Calculated properties

a-InGaZnO4 model prepared by cooling at 270 K/ps, O atom (bonded to 1 In, 1 Ga and 1 Zn; 2.79 Å from the defect) at an O vacancy holding two H (charge +2; as one H on metal and a hydroxyl; the missing O was bonded to 2 In and 2 Zn; nearest metals Zn at 1.7 Å, Zn at 1.9 Å, In at 2.9 Å, In at 3.4 Å and Ga at 3.5 Å) by DFT (r2SCAN) (remark: such values missed their lab check; a learned potential made the glass; includes a lasting rearrangement of the glass) => quadrupole coupling C_Q of ¹⁷O 4.78 MHz, field-gradient asymmetry η 0.86